Simulation summary

Crystal & Symmetry & System & Method & Remark & Surface energy per unit area [J/m2] \\
\hline
Dy14In2O23(O2) & P1, no. 1 & (11-1) surface plane & r²SCAN & - & 1.1 \\
(100) GeSeS surface & P-1, no. 2 & - & r²SCAN+D4 & - & 0.1 \\
(001) ordered Mg0.5Zn0.5O surface & I4_1/amd, no. 141 & - & r²SCAN & - & 0.9 \\
(001) CsPt3In2Ga2 surface & P4mm, no. 99 & different surface termination & r²SCAN+rVV10 & - & 0.6 \\
(211) ScZr3O surface & Pm-3m, no. 221 & - & r²SCAN & - & 1.7 \\
(0001) Ti2MoN3 surface & R-3m, no. 166 & - & r²SCAN & - & 1.4 \\
(021) Nb3I6F surface & Cmce, no. 64 & - & r²SCAN+rVV10 & - & 0.2 \\
TiF4 & I41/a & (101) surface & r²SCAN+U+rVV10 & - & 0.3 \\
(0001) ordered Sr6.5Ca13.5AlP14 surface & P3, no. 143 & - & r²SCAN & - & 0.6 \\
Mg5Bi2Se2 & I-42d & (110) surface & r²SCAN+rVV10 & - & 0.6 \\
(20-21) Ni3Ga2Sn surface & P-6m2, no. 187 & nonmagnetic calculation & r²SCAN & - & 1.5 \\
(101) BiCuOS surface & P4/nmm, no. 129 & - & r²SCAN & - & 0.5 \\
(130) TiTa2C3 surface & Immm, no. 71 & - & r²SCAN & - & 1.8 \\
(110) wurtz-kesterite Li2ZnSnS4 surface & - & - & r²SCAN & - & 0.4 \\
Be15PtSe16 & C2/m & (10-1) surface & r²SCAN & perhaps lowered by a distortion & 0.2 \\
(101) Ag15AuGa8B8O32 surface & I-4, no. 82 & - & r²SCAN & - & 0.5 \\
(20-21) Ti2InN surface & P6_3/mmc, no. 194 & - & r²SCAN & - & 1.6 \\
(011) Ni(NO3)2 surface & C2/c, no. 15 & - & r²SCAN+U+rVV10 & - & 0.2 \\
TiCo6Ge6 & P6/mmm & (11-23) surface & r²SCAN & - & 1.7 \\
InGaTe3 & Cc & (001) surface & r²SCAN+rVV10 & may be polar & 0.5 \\
(110) K4Li3Tl2Ga3F18 surface & Immm, no. 71 & - & r²SCAN & - & 0.4 \\
(2-1-12) MoAlSi surface & P3_212, no. 153 & - & r²SCAN & - & 2.4 \\
ZnBeTe2 & Cmmm & (001) surface & r²SCAN & - & 0.3 \\
(001) Ag2Zr(SeO3)2F2 surface & Cmce, no. 64 & - & r²SCAN & may be polar & 0.5 \\